Relaxed structures from a DFT study of a Si vacancy near the interface of HfO2/SiO2 on Si(110)

They can include metastable forms and reference structures, such as a clean host or a free molecule. Learned potentials proposed many of the starting structures, and made any amorphous part.

A periodic cell (H4Hf34O130Si121, charge +2), relaxed in r2SCAN:
289
Lattice="10.8885 0 0 0 11.549 0 -0.6497 0.8591 35.8661" pbc="T T T"
Si 2.384 5.837 0.166
Si 7.995 5.987 0.283
Si 1.16 7.9 0.322
Si 6.681 7.964 0.283
Si 2.542 9.848 0.267
Si 6.739 3.944 0.376
Si 7.869 10.026 0.354
Si 6.467 0.37 0.542
Si 2.551 2.115 0.472
Si 1.076 3.929 0.539
Si 8.086 2.029 0.557
Si 1.222 0.188 0.675
Si 3.908 5.947 2.094
Si 5.282 7.899 2.211
Si 5.326 4.037 2.304
Si 9.313 5.975 2.282
Si 10.707 7.908 2.294
Si 3.857 9.795 2.258
Si 9.325 9.855 2.289
Si 5.154 0.194 2.424
Si 3.885 2.153 2.398
Si 9.43 2.075 2.458
Si 10.67 4.041 2.456
Si 10.769 0.153 2.635
Si 2.561 5.976 4.107
Si 6.659 4.045 4.241
Si 7.984 5.981 4.224
Si 1.161 7.883 4.224
Si 6.605 7.9 4.178
Si 2.528 9.79 4.235
Si 7.999 9.811 4.231
Si 6.625 0.171 4.256
Si 2.49 2.138 4.295
Si 7.996 2.08 4.299
Si 1.18 4.085 4.316
Si 1.206 0.171 4.591
Si 3.942 2.11 6.119
Si 5.279 4.07 6.147
Si 3.88 5.97 6.079
Si 9.329 5.977 6.149
Si 5.256 7.86 6.109
Si 3.905 9.817 6.139
Si 5.281 0.175 6.172
Si 10.693 4.053 6.217
Si 10.711 7.879 6.155
Si 9.338 9.805 6.207
Si 9.355 2.107 6.254
Si 10.71 0.162 6.609
Si 6.564 7.86 8.035
Si 7.951 2.138 8.121
Si 2.778 2.425 8.094
Si 6.603 4.062 8.075
Si 2.601 5.961 8.073
Si 7.971 5.969 8.055
Si 1.178 7.886 8.073
Si 2.644 9.684 8.096
Si 7.918 9.763 8.075
Si 6.619 11.738 8.087
Si 1.145 4.07 8.155
Si -0.152 11.697 9.419
Si 9.391 5.983 9.915
Si 5.225 7.857 9.948
Si 9.355 9.829 9.918
Si 9.415 2.079 9.956
Si 5.305 4.044 10.019
Si -0.164 7.902 9.987
Si 5.271 11.736 10.001
Si 3.907 2.121 10.092
Si 10.7 4.05 10.099
Si 3.882 5.928 10.058
Si 3.889 9.833 10.069
Si 1.088 11.72 11.5
Si 6.716 7.895 11.748
Si 2.315 2.148 11.829
Si 6.871 4.002 11.8
Si 8.078 5.986 11.807
Si 8.126 2.02 11.943
Si 1.224 7.862 11.883
Si 8.059 9.838 11.914
Si 6.654 11.758 11.889
Si 2.525 5.931 12.01
Si 2.486 9.844 11.972
Si 1.006 4.068 12.144
Si 5.358 4.046 13.508
Si 5.125 0.422 13.642
Si 3.783 2.312 13.582
Si -0.138 11.722 13.55
Si 5.407 8.001 13.652
Si 4.086 5.992 13.791
Si 9.256 5.993 13.822
Si -0.083 7.767 13.802
Si 9.506 9.693 13.821
Si 4.083 9.898 13.756
Si 9.213 1.889 14.082
Si 10.425 3.982 14.165
O 1.231 0.369 14.501
H 5.792 0.743 14.906
H 8.26 6.203 14.91
O 6.408 8.35 14.89
O 3.239 2.78 15.091
O 5.609 3.896 15.164
O 0.833 7.772 15.187
O 8.244 1.438 15.344
O 3.522 5.459 15.266
O 8.768 9.376 15.258
O 3.88 9.574 15.36
O 0.247 4.232 15.64
Si 4.09 4.003 15.84
Si 7.285 9.239 15.924
O 6.834 10.795 16.075
Si 1.278 11.578 16.09
O 0.46 10.185 16.192
Si 0.894 8.663 16.54
Si 7.625 0.574 16.617
O 2.743 11.376 16.729
O 0.555 1.173 16.911
Si 3.436 9.914 16.872
Si -0.125 4.497 17.196
O 2.367 8.731 17.201
O 9.407 5.38 17.338
O 7.184 8.48 17.317
O 4.039 3.893 17.414
O 6.552 1.43 17.495
O -0.13 8.139 17.637
O 8.814 11.637 17.594
O 10.437 3.143 18.001
O 1.072 5.267 17.96
O 4.5 9.959 18.079
Si 0.513 1.902 18.345
O 7.051 5.896 18.606
Si 8.638 5.758 18.696
O 1.956 2.301 18.973
Si 6.518 1.818 19.089
O 8.985 7.333 19.147
Hf 6.85 7.937 19.179
Si 10.467 8.035 19.211
O 7.307 3.186 19.314
Hf 3.656 3.72 19.357
Hf 9.121 11.143 19.483
O -0.075 0.97 19.566
Si 1.265 5.572 19.571
O 4.776 7.93 19.642
Si 4.223 9.505 19.645
O 5.01 2.062 19.728
O 2.851 5.592 19.806
O 7.714 9.635 19.837
O 7.269 0.624 19.937
O 0.616 7.028 19.913
O 10.374 9.462 19.963
O 8.996 4.989 20.074
O 2.729 9.821 20.117
O 0.581 4.406 20.447
O 5.026 4.786 20.497
Hf 7.002 4.553 20.725
O 5.236 10.154 20.718
O 6.712 6.73 20.989
Hf 1.616 1.452 21.058
O 2.996 2.958 21.121
Hf 4.495 6.653 21.416
O 9.038 11.313 21.513
Hf 6.917 10.779 21.591
O 3.184 12.035 21.78
Hf 10.107 4.673 21.913
Hf 4.594 2.112 21.985
O 6.4 3.062 22.048
O 3.089 7.973 22.003
O 0.724 11.202 21.978
O 9.561 7.448 22.07
Hf 2.496 10.001 22.141
Hf 10.003 9.441 22.218
O 8.086 5.038 22.523
O 7.794 9.212 22.547
O 5.671 12.018 22.623
O 9.458 2.883 22.668
O 1.027 2.16 22.812
O 3.412 5.583 22.786
Hf 7.749 7.136 22.802
O 0.952 8.79 22.945
O 0.534 5.553 22.984
O 5.614 7.411 23.087
Hf 10.143 0.888 23.233
Hf 1.788 6.988 23.455
O 3.765 2.897 23.712
Hf 7.59 2.925 23.746
O 3.804 10.026 23.749
O 8.246 0.996 23.897
O 9.773 10.488 23.879
O 5.993 4.699 24.433
Hf 4.026 4.844 24.529
Hf 4.897 8.498 24.618
O 6.313 10.129 24.624
Hf 4.996 11.685 24.581
Hf 1.916 2.295 24.737
O 6.059 1.892 24.796
O 8.346 6.783 24.752
O 3.343 7.126 24.827
O 0.197 1.143 25.008
O 3.151 0.779 25.256
O 2.09 4.279 25.265
O 0.685 6.819 25.364
Hf 8.297 10.548 25.428
O 7.976 3.537 25.64
Hf 7.167 5.464 26.005
O 5.87 7.091 25.996
O 9.778 9.272 26.039
Hf 9.81 7.38 26.131
O 8.873 12.048 26.502
O 3.899 5.42 26.647
O 4.521 9.244 26.596
O 5.298 11.814 26.642
Hf 6.473 2.354 26.744
Hf 1.755 5.68 26.799
O 1.605 2.05 26.882
O 7.389 9.807 27.077
Hf -0.099 12.068 27.06
O 4.42 2.565 27.192
O 8.592 6.156 27.328
Hf 3.267 0.801 27.407
O 6.241 4.292 27.39
O 1.747 10.843 27.378
Hf 4.462 7.343 27.459
O 0.148 4.674 27.571
O 2.451 7.552 27.609
Hf 5.742 10.202 27.916
O -0.121 7.427 28
Hf 1.127 9.053 28.271
Hf 4.409 4.185 28.414
O 6.834 1.692 28.544
O -0.415 1.751 28.504
O 2.469 4.561 28.471
O -0.482 10.471 28.515
Hf 1.047 3.05 28.693
Hf 9.775 5.678 28.972
O 4.907 6.064 29.033
O 5.343 8.511 28.95
O 4.308 11.439 29.017
O 2.641 1.835 29.264
O 8.262 4.621 29.735
O 8.047 11.314 29.664
Si 9.507 10.648 29.859
Si 7.317 1.178 29.983
O 0.203 4.338 30.138
O 1.74 8.993 30.091
O 4.681 3.297 30.323
O 9.185 9.177 30.348
Hf 4.109 1.14 30.584
Hf 5.348 7.226 30.637
O 8.351 2.192 30.681
O 9.749 6.74 30.657
O 6.032 0.924 30.927
O -0.491 11.465 30.938
Si 8.174 3.754 31.087
O 7.217 7.522 31.057
Si 8.777 7.891 31.203
O 3.988 8.406 31.407
Si 2.395 8.511 31.505
O 0.432 2.314 31.667
Si 0.053 3.899 31.704
Si 5.187 4.056 31.712
O 4.81 5.6 31.723
O 6.786 3.916 31.897
O 1.778 7.067 31.923
O 9.395 4.099 32.128
O 3.287 11.801 32.15
Si -0.214 0.904 32.164
O 1.104 4.661 32.676
O 1.99 9.527 32.695
O 4.421 3.115 32.833
O 8.992 8.321 32.76
O 9.318 1.145 33.013
Si 1.287 6.198 33.173
Si 2.28 11.045 33.156
O 0.857 11.81 33.184
O -0.168 6.622 33.725
Si 9.57 7.673 34.087
Si 4.333 3.05 34.446
O 2.28 6.394 34.48
Si 8.933 1.128 34.559
O 2.749 10.953 34.737
O 2.789 3.04 34.949
O 8.408 6.883 34.904
O 8.092 11.318 34.888
O 5.017 1.685 35.025
O 8.133 2.487 34.971
O 5.082 4.394 34.998
H 5.117 8.812 34.969
O 10.222 8.833 35.028
H -0.536 4.602 35.284
O -0.627 1.135 35.454

A periodic cell (H4Hf34O130Si121, charge -2), relaxed in r2SCAN:
289
Lattice="10.8885 0 0 0 11.549 0 -0.6497 0.8591 35.8661" pbc="T T T"
Si 2.472 5.838 0.229
Si 8.076 5.982 0.32
Si 6.787 7.97 0.327
Si 2.616 9.849 0.319
Si 6.822 3.938 0.401
Si 1.238 7.896 0.367
Si 7.983 10.032 0.418
Si 2.656 2.105 0.52
Si 6.564 0.36 0.575
Si 8.17 2.03 0.616
Si 1.181 3.918 0.585
Si 1.304 0.196 0.73
Si 4.011 5.946 2.143
Si 5.434 4.031 2.335
Si 9.392 5.964 2.306
Si 5.391 7.904 2.251
Si 10.769 7.912 2.32
Si 3.967 9.784 2.265
Si 3.997 2.158 2.417
Si 9.405 9.871 2.363
Si 5.262 0.193 2.457
Si 9.504 2.065 2.521
Si 10.746 4.035 2.483
Si -0.02 0.161 2.696
Si 2.612 5.976 4.139
Si 8.041 5.975 4.233
Si 1.229 7.897 4.247
Si 6.715 7.916 4.227
Si 2.611 9.808 4.21
Si 6.728 0.171 4.309
Si 2.589 2.129 4.292
Si 6.759 4.011 4.294
Si 1.246 4.064 4.349
Si 8.143 2.056 4.427
Si 8.138 9.831 4.358
Si 1.314 0.175 4.654
Si 5.307 4.054 6.141
Si 3.942 5.974 6.104
Si 9.383 5.975 6.147
Si 5.299 7.886 6.105
Si 3.944 9.798 6.14
Si 5.285 0.196 6.16
Si 3.946 2.146 6.187
Si 10.72 4.05 6.249
Si 10.726 7.891 6.167
Si 9.583 9.954 6.299
Si 9.607 1.969 6.364
Si 0.545 0.177 7.104
Si 2.359 1.966 7.92
Si 2.35 9.973 7.88
Si 7.982 5.978 8.037
Si 1.245 7.904 8.036
Si 6.607 7.886 8.03
Si 7.983 9.787 8.043
Si 6.644 0.194 8.066
Si 8.006 2.135 8.099
Si 1.242 4.033 8.123
Si 6.637 4.048 8.061
Si 2.574 5.96 8.063
Si 10.656 11.728 9.537
Si 3.762 2.1 9.873
Si 5.226 3.991 9.947
Si 9.403 5.992 9.894
Si -0.167 7.929 9.926
Si 5.163 7.931 9.889
Si 3.768 9.879 9.87
Si 5.197 11.756 9.925
Si 9.382 2.093 10.005
Si 10.703 4.054 10.031
Si 3.899 5.937 10.013
Si 9.325 9.841 9.958
Si 1.04 11.734 11.529
Si 8.014 5.992 11.747
Si 6.635 7.896 11.722
Si 2.321 2.146 11.77
Si 6.781 4.003 11.755
Si 1.207 7.874 11.835
Si 6.595 11.77 11.819
Si 8.051 2.052 11.947
Si 7.974 9.83 11.899
Si 2.46 9.868 11.87
Si 2.508 5.943 11.96
Si 1.003 4.062 12.086
Si 3.763 2.324 13.546
Si 5.313 4.078 13.492
Si 5.095 0.427 13.589
Si 5.332 8.006 13.63
Si -0.179 11.71 13.553
Si -0.133 7.786 13.725
Si 4.026 9.915 13.667
Si 4.024 5.999 13.774
Si 9.227 5.989 13.753
Si 9.433 9.694 13.773
Si 9.185 1.892 14.046
Si 10.412 3.986 14.093
O 1.18 11.856 14.562
H 5.793 0.67 14.858
H 8.268 6.202 14.878
O 6.292 8.355 14.936
O 3.211 2.769 15.094
O 5.576 3.92 15.177
O 0.759 7.812 15.16
O 3.462 5.471 15.285
O 8.716 9.367 15.253
O 3.755 9.662 15.307
O 8.232 1.459 15.376
O 0.209 4.226 15.63
Si 4.047 4.012 15.797
Si 7.237 9.233 15.887
O 6.802 10.783 16.142
Si 1.209 11.561 16.134
O 0.369 10.19 16.342
Si 0.845 8.653 16.518
Si 7.591 0.587 16.59
Si 3.373 9.91 16.828
O 2.651 11.366 16.844
O 0.497 1.186 16.942
Si -0.148 4.5 17.16
O 2.329 8.704 17.181
O 7.165 8.476 17.317
O 3.999 3.9 17.405
O 9.391 5.392 17.357
O 6.52 1.433 17.507
O -0.132 8.065 17.647
O 8.763 11.667 17.629
O 10.411 3.177 18.037
O 1.048 5.255 17.973
O 4.457 9.92 18.046
Si 0.473 1.925 18.35
O 7.034 5.88 18.643
Si 8.627 5.758 18.704
O 1.925 2.314 18.99
Si 6.501 1.815 19.081
Hf 6.836 7.945 19.134
O 8.956 7.335 19.172
Si 10.453 8.021 19.205
O 7.293 3.179 19.336
Hf 3.628 3.716 19.309
Hf 9.113 11.153 19.466
O -0.103 1.001 19.599
Si 1.238 5.562 19.571
O 4.755 7.92 19.647
Si 4.189 9.494 19.603
O 4.992 2.066 19.735
O 2.825 5.591 19.822
O 7.693 9.637 19.844
O 0.575 7.006 19.949
O 7.251 0.632 19.955
O 10.356 9.452 19.963
O 8.98 4.996 20.094
O 2.7 9.797 20.113
O 0.568 4.397 20.471
O 5.002 4.779 20.489
Hf 6.979 4.56 20.719
O 5.197 10.162 20.682
Hf 1.597 1.474 21.048
O 6.673 6.721 21.01
O 2.979 2.962 21.124
Hf 4.473 6.641 21.387
O 9.016 11.307 21.521
Hf 6.888 10.765 21.551
O 3.164 12.034 21.76
Hf 10.087 4.683 21.913
Hf 4.577 2.108 21.953
O 3.072 7.968 22.007
O 0.708 11.203 21.98
O 6.377 3.066 22.056
O 9.532 7.444 22.085
Hf 2.476 10.002 22.119
Hf 9.973 9.437 22.205
O 8.061 5.031 22.537
O 7.768 9.211 22.549
O 5.654 12.011 22.613
O 9.446 2.885 22.666
O 1.014 2.157 22.824
O 3.395 5.583 22.791
Hf 7.713 7.136 22.8
O 0.93 8.788 22.933
O 0.514 5.56 22.993
O 5.586 7.418 23.097
Hf 10.131 0.882 23.222
Hf 1.777 6.992 23.446
O 3.752 2.891 23.712
Hf 7.579 2.933 23.738
O 3.786 10.032 23.74
O 8.245 1.007 23.915
O 9.761 10.486 23.875
O 5.975 4.703 24.441
Hf 4.008 4.833 24.523
Hf 4.869 8.504 24.617
O 6.293 10.134 24.63
Hf 4.986 11.691 24.571
Hf 1.907 2.286 24.74
O 6.049 1.895 24.789
O 8.328 6.776 24.753
O 3.321 7.137 24.831
O 0.193 1.128 25.008
O 3.144 0.774 25.262
O 2.076 4.271 25.266
O 0.676 6.813 25.366
Hf 8.285 10.554 25.418
O 7.96 3.544 25.637
Hf 7.152 5.47 26.007
O 5.859 7.098 25.998
O 9.75 9.258 26.023
Hf 9.8 7.369 26.127
O 8.879 12.038 26.502
O 3.89 5.419 26.643
O 4.504 9.248 26.605
O 5.295 11.821 26.639
Hf 6.453 2.362 26.738
Hf 1.749 5.672 26.802
O 1.6 2.046 26.891
O 7.376 9.815 27.067
Hf -0.096 12.067 27.062
O 4.41 2.574 27.191
O 8.585 6.152 27.325
Hf 3.267 0.803 27.421
O 6.229 4.299 27.395
O 1.749 10.841 27.386
Hf 4.456 7.342 27.465
O 0.149 4.669 27.572
O 2.444 7.545 27.611
Hf 5.734 10.202 27.922
O -0.128 7.431 27.99
Hf 1.123 9.047 28.284
Hf 4.406 4.183 28.438
O 6.842 1.715 28.532
O -0.425 1.76 28.493
O 2.467 4.55 28.471
O -0.485 10.467 28.512
Hf 1.042 3.045 28.728
O 5.366 8.5 28.94
Hf 9.776 5.682 28.986
O 4.898 6.064 29.035
O 4.314 11.446 29.017
O 2.644 1.833 29.268
O 8.042 11.32 29.621
O 8.273 4.611 29.726
Si 9.498 10.651 29.859
Si 7.326 1.184 29.968
O 0.213 4.37 30.132
O 1.74 8.965 30.089
O 4.688 3.302 30.331
O 9.157 9.184 30.339
Hf 4.12 1.147 30.614
O 9.741 6.762 30.637
O 8.364 2.19 30.665
Hf 5.359 7.213 30.658
O 6.046 0.918 30.909
O -0.515 11.484 30.921
Si 8.194 3.749 31.089
O 7.224 7.525 31.074
Si 8.785 7.907 31.237
O 4.001 8.414 31.37
Si 2.404 8.49 31.515
O 0.434 2.319 31.586
Si 0.081 3.91 31.708
Si 5.201 4.04 31.746
O 4.827 5.589 31.719
O 6.805 3.919 31.88
O 1.826 7.035 31.914
O 9.418 4.105 32.11
O 3.326 11.758 32.129
Si -0.206 0.917 32.158
O 1.154 4.649 32.653
O 2.003 9.522 32.674
O 4.464 3.079 32.84
O 9.033 8.339 32.769
O 9.357 1.174 33.027
O 0.908 11.821 33.105
Si 1.323 6.188 33.199
Si 2.309 11.032 33.173
O -0.165 6.598 33.628
Si 9.63 7.674 34.108
Si 4.415 3.025 34.492
O 2.305 6.409 34.478
Si 9.042 1.142 34.617
O 2.774 10.952 34.721
O 2.865 3.018 34.947
O 8.467 6.887 34.895
O 8.228 11.321 34.937
O 5.118 1.661 35.02
O 8.245 2.498 35.017
O 5.186 4.376 34.974
O -0.535 8.814 34.992
H 5.241 8.831 34.993
H -0.384 4.617 35.282
O -0.451 1.162 35.387

A periodic cell (H4Hf34O130Si121, charge +2), relaxed in HSE06:
289
Lattice="10.8885 0 0 0 11.549 0 -0.6497 0.8591 35.8661" pbc="T T T"
Si 2.385 5.843 0.19
Si 7.999 5.992 0.322
Si 1.159 7.901 0.34
Si 6.693 7.971 0.308
Si 2.545 9.847 0.276
Si 6.751 3.948 0.412
Si 7.875 10.037 0.374
Si 2.562 2.121 0.5
Si 6.476 0.382 0.559
Si 8.099 2.033 0.582
Si 1.089 3.932 0.569
Si 1.237 0.19 0.698
Si 3.916 5.949 2.11
Si 5.288 7.902 2.228
Si 5.329 4.039 2.328
Si 9.322 5.98 2.308
Si 10.708 7.917 2.309
Si 3.866 9.796 2.265
Si 9.332 9.863 2.306
Si 5.159 0.196 2.438
Si 3.893 2.153 2.424
Si 9.443 2.076 2.481
Si 10.674 4.047 2.477
Si 10.78 0.156 2.658
Si 2.567 5.979 4.116
Si 7.987 5.984 4.239
Si 1.168 7.883 4.231
Si 6.613 7.903 4.19
Si 2.529 9.792 4.237
Si 8.007 9.815 4.245
Si 6.634 0.172 4.263
Si 2.488 2.141 4.31
Si 8.005 2.082 4.315
Si 6.668 4.045 4.256
Si 1.187 4.088 4.33
Si 1.213 0.17 4.614
Si 3.954 2.114 6.117
Si 3.885 5.971 6.082
Si 5.265 7.857 6.116
Si 3.926 9.821 6.121
Si 5.293 0.181 6.178
Si 5.285 4.077 6.154
Si 10.694 4.053 6.222
Si 9.332 5.976 6.157
Si 10.712 7.879 6.153
Si 9.345 9.805 6.216
Si 9.364 2.103 6.265
Si 10.719 0.16 6.633
Si 6.569 7.86 8.039
Si 7.955 2.145 8.125
Si 2.815 2.484 8.095
Si 6.608 4.064 8.077
Si 2.609 5.956 8.073
Si 7.973 5.972 8.055
Si 1.166 7.865 8.073
Si 2.719 9.581 8.093
Si 7.922 9.763 8.076
Si 6.632 11.74 8.084
Si 1.139 4.082 8.159
Si -0.154 11.702 9.411
Si 9.396 5.982 9.906
Si 5.223 7.855 9.943
Si 9.36 9.83 9.912
Si 9.42 2.077 9.951
Si 5.308 4.048 10.014
Si -0.164 7.903 9.989
Si 5.275 11.741 9.982
Si 3.912 2.125 10.097
Si 10.7 4.051 10.101
Si 3.882 5.926 10.059
Si 3.898 9.838 10.083
Si 1.09 11.72 11.489
Si 6.718 7.894 11.74
Si 2.314 2.15 11.827
Si 6.876 3.994 11.785
Si 8.071 5.985 11.785
Si 8.123 2.013 11.929
Si 1.225 7.854 11.878
Si 8.055 9.838 11.896
Si 6.652 11.754 11.866
Si 2.526 5.929 12.006
Si 2.475 9.844 11.964
Si 1.006 4.068 12.139
Si 5.362 4.054 13.49
Si -0.15 11.716 13.533
Si 5.125 0.418 13.615
Si 3.799 2.316 13.568
Si 5.403 8.007 13.64
Si 4.082 9.897 13.731
Si 4.099 5.991 13.777
Si 9.246 5.983 13.797
Si -0.102 7.761 13.782
Si 9.496 9.688 13.8
Si 9.209 1.882 14.065
Si 10.41 3.977 14.143
O 1.216 0.358 14.483
H 5.821 0.7 14.87
H 8.249 6.192 14.881
O 6.394 8.361 14.883
O 3.257 2.788 15.071
O 5.619 3.899 15.141
O 0.802 7.76 15.171
O 8.75 9.376 15.227
O 8.25 1.438 15.333
O 3.541 5.463 15.251
O 3.87 9.578 15.332
O 0.214 4.222 15.622
Si 4.105 4.007 15.822
Si 7.277 9.246 15.912
O 6.841 10.803 16.07
Si 1.269 11.564 16.069
O 0.451 10.173 16.164
Si 0.881 8.654 16.516
Si 7.635 0.579 16.61
O 2.731 11.359 16.706
Si 3.424 9.899 16.844
O 0.561 1.156 16.901
Si -0.153 4.48 17.178
O 2.358 8.715 17.16
O 9.376 5.351 17.329
O 7.178 8.49 17.304
O 4.049 3.891 17.394
O 6.567 1.437 17.488
O -0.13 8.144 17.629
O 8.819 11.639 17.585
O 1.035 5.258 17.939
O 10.433 3.121 17.979
O 4.477 9.941 18.058
Si 0.517 1.891 18.329
O 7.041 5.902 18.602
Si 8.626 5.751 18.687
O 1.953 2.297 18.959
Si 6.528 1.822 19.081
O 8.981 7.327 19.123
Hf 6.851 7.942 19.165
Si 10.463 8.028 19.198
O 7.305 3.192 19.31
Hf 3.659 3.717 19.336
Si 1.243 5.554 19.547
Hf 9.126 11.139 19.47
O -0.067 0.963 19.552
O 4.778 7.936 19.64
Si 4.222 9.508 19.63
O 5.022 2.063 19.718
O 2.828 5.566 19.765
O 7.721 9.635 19.827
O 7.282 0.63 19.924
O 0.604 7.013 19.894
O 10.369 9.45 19.954
O 8.982 4.992 20.067
O 2.737 9.821 20.121
O 0.56 4.401 20.433
O 5.013 4.797 20.489
Hf 6.988 4.558 20.717
O 5.249 10.168 20.677
Hf 1.614 1.445 21.046
O 6.705 6.737 20.983
O 3 2.942 21.095
Hf 4.497 6.663 21.416
O 9.038 11.306 21.5
Hf 6.92 10.781 21.571
O 3.177 12.034 21.783
Hf 10.097 4.673 21.906
Hf 4.592 2.107 21.971
O 6.392 3.068 22.047
O 3.093 7.978 22.008
O 0.721 11.2 21.968
O 9.554 7.461 22.08
Hf 2.492 10 22.14
Hf 9.999 9.446 22.216
O 8.079 5.047 22.503
O 7.785 9.218 22.54
O 5.668 12.013 22.616
O 9.453 2.896 22.686
O 1.021 2.151 22.797
O 3.408 5.589 22.774
Hf 7.744 7.138 22.796
O 0.953 8.791 22.937
O 0.527 5.559 22.965
O 5.613 7.405 23.085
Hf 10.139 0.89 23.237
Hf 1.783 6.984 23.445
O 3.761 2.899 23.696
Hf 7.579 2.916 23.747
O 3.799 10.022 23.751
O 8.241 0.998 23.883
O 9.773 10.495 23.875
O 5.984 4.693 24.442
Hf 4.019 4.851 24.518
Hf 4.891 8.492 24.618
O 6.297 10.122 24.633
Hf 4.985 11.68 24.574
Hf 1.916 2.298 24.722
O 8.335 6.757 24.746
O 6.058 1.878 24.806
O 3.341 7.107 24.82
O 0.205 1.152 25.002
O 3.146 0.789 25.25
O 2.1 4.277 25.257
O 0.69 6.804 25.357
Hf 8.289 10.535 25.43
O 7.956 3.53 25.642
Hf 7.155 5.455 26.004
O 5.863 7.088 25.996
O 9.728 9.229 26.015
Hf 9.807 7.346 26.119
O 8.905 12.027 26.48
O 4.506 9.226 26.587
O 5.26 11.805 26.636
O 3.9 5.413 26.651
Hf 6.461 2.352 26.75
Hf 1.762 5.677 26.796
O 1.607 2.054 26.879
O 7.37 9.849 27.094
Hf -0.087 12.073 27.057
O 4.427 2.558 27.226
O 8.595 6.14 27.319
Hf 3.257 0.806 27.404
O 6.238 4.284 27.401
O 1.739 10.838 27.375
Hf 4.455 7.336 27.459
O 0.152 4.685 27.579
O 2.443 7.542 27.608
Hf 5.709 10.205 27.907
O -0.13 7.432 27.991
Hf 1.123 9.048 28.28
Hf 4.41 4.193 28.427
O 6.866 1.646 28.523
O -0.408 1.761 28.493
O 2.47 4.559 28.468
O -0.468 10.476 28.537
Hf 1.047 3.057 28.691
O 5.317 8.514 28.944
Hf 9.771 5.683 28.975
O 4.907 6.071 29.037
O 4.291 11.438 29.013
O 2.637 1.837 29.267
O 8.264 4.624 29.74
O 8.085 11.315 29.715
Si 9.55 10.671 29.898
Si 7.331 1.17 29.981
O 0.202 4.342 30.144
O 1.754 8.975 30.092
O 4.673 3.302 30.346
O 9.268 9.212 30.436
Hf 4.107 1.142 30.58
O 9.724 6.754 30.648
Hf 5.354 7.245 30.635
O 8.34 2.201 30.685
O 6.03 0.92 30.9
O 7.217 7.596 31.028
O -0.443 11.511 30.95
Si 8.174 3.76 31.089
Si 8.781 7.913 31.221
O 3.99 8.404 31.419
Si 2.4 8.522 31.514
O 0.442 2.342 31.704
Si 0.053 3.92 31.713
Si 5.193 4.068 31.727
O 4.835 5.614 31.72
O 6.789 3.924 31.899
O 1.772 7.094 31.962
O 9.394 4.11 32.127
Si -0.191 0.929 32.194
O 3.306 11.824 32.168
O 1.099 4.688 32.681
O 2.002 9.56 32.681
O 8.964 8.279 32.795
O 4.434 3.153 32.867
O 9.339 1.147 33.044
Si 1.288 6.213 33.202
Si 2.299 11.065 33.168
O 0.884 11.839 33.208
O -0.163 6.623 33.767
Si 9.564 7.661 34.122
Si 4.347 3.074 34.477
O 2.28 6.401 34.508
Si 8.947 1.131 34.587
O 2.754 10.943 34.75
O 8.1 11.327 34.913
O 5.03 1.708 35.048
O 8.152 2.49 35.004
O 2.808 3.057 34.986
O 5.095 4.411 35.036
O 8.415 6.872 34.95
H 5.135 8.815 34.991
O 10.22 8.827 35.051
H -0.52 4.604 35.315
O -0.621 1.133 35.49
